Simulation summary

crystal & case & method & remark & log10 of the net rate per site in s⁻¹ at 150 °C, for this reaction in the absence of competing ones & log10 of the net rate per site in s⁻¹ at 250 °C, for this reaction in the absence of competing ones & log10 of the net rate per site in s⁻¹ at 350 °C, for this reaction in the absence of competing ones & log10 of the net rate per site in s⁻¹ at 450 °C, for this reaction in the absence of competing ones \\
\hline
methylated amorphous SiO2 (a model of SiOCH), with 2.8 Si-CH3 and 1.4 OH per nm², carrying the product of Ru(chd)(CO)3 → Ru(chd)(CO)2* + CO & reaction Ru(chd)(CO)2* + H2 → Ru(chd)(CO)(H2)* + CO, 1.45 nm² cell, gas at 10 Pa & transition-state theory on HSE06-D3(BJ)//r2SCAN+rVV10 & not checked against measurements; an approximate top, which may be no true saddle; an unconfirmed saddle; one patch of a glass that a learned potential made; the slab may have a lower form; with estimated vibrations & -13.9 & -10.8 & -8.6 & -7.0 \\